First-principles data

crystal  symmetry  case  functional  result
rhombohedral antimony telluride  R-3m  point defect P_Te, substitutional on Wyckoff letter c (multiplicity 6), antimony coordination number 3, mean neighbour distance 3.00 Å  DD-RSH-CAM  nearest-neighbour distance dNN of P (neighbour: Sb), charge -1 2.62 Å; Δr(P) from the lattice site, q = -1 0.23 Å
indium antimonide (InSb)  -  point defect P_In  DD-RSH-CAM  nearest-neighbour distance dNN of P (neighbour: Sb), charge +2 2.64 Å; Δr(P) from the lattice site, q = +2 0.01 Å